| Formula | Space group | Case | Theory | Remark | Defect formation energy [eV] |
|---|---|---|---|---|---|
| wolframite InTaO4 | P2/c | neutral Cu interstitial, 24-atom cell, from the pure elements | r2SCAN | - | 4.27 |
| monoclinic ordered Hf0.5Zr0.5O2 | Pc, No. 7 | neutral copper at an interstitial site, 24-atom cell, from the pure elements | revPBE | doubtful: it includes the strain energy of another functional's geometry | 5.20 |
| trigonal I1 Si2 Y3 | P-3m1, No. 164 | neutral hydrogen at an interstitial site, 24-atom cell, from the pure elements | PBE | doubtful: it includes the strain energy of another functional's geometry | -0.31 |
| rhombohedral Ni1 Pt1 S2 | R3m, No. 160 | neutral missing platinum atom, 28-atom cell, from the pure elements | LDA | doubtful: it includes the strain energy of another functional's geometry | 2.02 |
| Si3CGe2 | I-4m2 | neutral Ge-on-Si antisite (next to 2 C), 30-atom cell, from the pure elements | PET-MAD-S 1.6 (machine-learned potential) | - | 0.29 |
| trigonal Al4 As5 Ga2 P1 | P3m1, No. 156 | neutral missing aluminum atom (site 4 of 4), 36-atom cell, from the pure elements | PBE | doubtful: it includes the strain energy of another functional's geometry | 3.64 |
| tetragonal Re1 S1 Te1 | I-4m2, No. 119 | neutral missing sulfur atom, 24-atom cell, from the pure elements | PET-OMat-S (machine-learned potential) | - | 3.20 |
| trigonal Al1 Ga2 In3 N6 | P31m, No. 157 | neutral missing nitrogen atom (next to 1 Ga and 3 In), 36-atom cell, from the pure elements | revTPSS | doubtful: it includes the strain energy of another functional's geometry | 0.87 |
| B20 CoSi | P213, No. 198 | neutral nitrogen at an interstitial site, 32-atom cell, Si-rich | AM05 | doubtful: it includes the strain energy of another functional's geometry | 2.36 |
| tetragonal Ge1 P2 Zn1 | P-4m2, No. 115 | neutral missing zinc atom, 32-atom cell, from the pure elements | PBEsol | doubtful | 2.55 |
| cubic Al2 Mg1 | Fd-3m, No. 227 | neutral missing magnesium atom, 48-atom cell, Mg-rich | PBE | doubtful: it includes the strain energy of another functional's geometry | 1.25 |
| monoclinic ordered Ge0.0625Si0.9375 | Cm, No. 8 | neutral missing silicon atom (site 3 of 15), 48-atom cell, Si-rich | PBE | doubtful: it includes the strain energy of another functional's geometry | 3.63 |